| Compound | Space group | Case | Method | Remark | Result |
|---|---|---|---|---|---|
| m-HfO2 | - | complex of a F atom occupying an O lattice site and a Mg atom occupying a Hf lattice site, charge 0, spin 1/2, on the O site with 3 Hf at a mean 2.08 Å, about C1 symmetry, nucleus: O with 3 Hf at 2.04 to 2.18 Å, 2.64 Å from the atom with the most spin | r2SCAN on HSE06 geometries | this charge is never the stable one; in a test radical the isotropic part was over 25% off the all-electron value | ¹⁷O hyperfine coupling (Axx + Ayy + Azz)/3 -17.6 MHz; electron–nuclear dipolar coupling constant T for ¹⁷O (A∥ = A_iso + 2T) -13.6 MHz |
| sapphire (Al2O3) | - | complex of a Hf atom occupying an Al lattice site and a native O interstitial, charge +2, spin 1/2, about C1 symmetry, nucleus: O with 1 O at 1.35 Å and 3 Al at 1.90 to 2.14 Å, 1.35 Å from the atom with the most spin | r2SCAN on HSE06 geometries | in a test radical the isotropic part was over 25% off the all-electron value | ¹⁷O hyperfine coupling (Axx + Ayy + Azz)/3 -19.7 MHz; electron–nuclear dipolar coupling constant T for ¹⁷O (A∥ = A_iso + 2T) -27.7 MHz |
| monoclinic ZrO2 | #14 | vanadium atom occupying a Zr lattice site, charge 0, spin 1/2, about C1 symmetry, nucleus: O with 3 Zr at 2.07 to 2.17 Å, 2.69 Å from the atom with the most spin | DD-PBE0 on HSE06 geometries | - | ¹⁷O hyperfine coupling (Axx + Ayy + Azz)/3 -5.05 MHz; electron–nuclear dipolar coupling constant T for ¹⁷O (A∥ = A_iso + 2T) -1.32 MHz; electric quadrupole interaction constant eQV_zz/h of O-17 1.65 MHz; spin-up minus spin-down electron count in the atom's Voronoi cell 0.006 electrons |
| HfZrO4 | Pc | W on Hf's site next to a vacancy of O, polar orthorhombic phase, Hf and Zr in alternate (001) planes, charge 0, spin 1, on the O site with 2 Hf and 2 Zr at a mean 2.19 Å, about C1 symmetry, nucleus: O with 1 Hf at 2.14 Å, 2 Zr at 2.15 to 2.21 Å and 1 W at 2.17 Å, 2.17 Å from the atom with the most spin | r2SCAN on HSE06 geometries | in a test radical the isotropic part was over 25% off the all-electron value | ¹⁷O hyperfine coupling (Axx + Ayy + Azz)/3 -0.25 MHz; electron–nuclear dipolar coupling constant T for ¹⁷O (A∥ = A_iso + 2T) 1.56 MHz |
| β-Ga2O3 | #12 | complex of a Cl atom occupying an O lattice site and a Li atom occupying a Ga lattice site, charge +1, spin 1, on the Ga site with 4 O at a mean 1.84 Å and the O site with 3 Ga at a mean 1.91 Å, about Cs symmetry, nucleus: O with 1 Li at 1.84 Å and 2 Ga at 1.89 to 1.99 Å, with the most spin, mean of 2 alike | r2SCAN on HSE06 geometries | in a test radical the isotropic part was over 25% off the all-electron value | ¹⁷O hyperfine coupling (Axx + Ayy + Azz)/3 -50.2 MHz; electron–nuclear dipolar coupling constant T for ¹⁷O (A∥ = A_iso + 2T) -55.5 MHz |
| magnesium oxide (MgO) | - | complex of a Ti atom occupying a Mg lattice site and a vacant Mg site, charge +1, spin 1/2, about Cs symmetry, nucleus: O with 6 Mg at 2.08 to 2.14 Å, 2.93 Å from the atom with the most spin | HSE06 | HSE06, which gave the structure, may spread the hole too far | ¹⁷O hyperfine coupling (Axx + Ayy + Azz)/3 -2.84 MHz; electron–nuclear dipolar coupling constant T for ¹⁷O (A∥ = A_iso + 2T) -6.23 MHz; electric quadrupole interaction constant eQV_zz/h of O-17 -0.87 MHz; quadrupolar asymmetry parameter ηQ 0.49; spin-up minus spin-down electron count in the atom's Voronoi cell 0.035 electrons; net s-electron spin within the atom's projector augmented-wave sphere 0.001 electrons |
| quartz (SiO2) | #154 | complex of a Zr atom occupying a Si lattice site and interstitial K, charge 0, spin 1/2, about C1 symmetry, nucleus: O with 2 Si at 1.62 Å, 3.31 Å from the atom with the most spin | HSE06 | this charge is never the stable one | ¹⁷O hyperfine coupling (Axx + Ayy + Azz)/3 -15.9 MHz; electron–nuclear dipolar coupling constant T for ¹⁷O (A∥ = A_iso + 2T) -0.77 MHz; electric quadrupole interaction constant eQV_zz/h of O-17 -5.35 MHz; quadrupolar asymmetry parameter ηQ 0.25; spin-up minus spin-down electron count in the atom's Voronoi cell 0.016 electrons; net s-electron spin within the atom's projector augmented-wave sphere 0.002 electrons |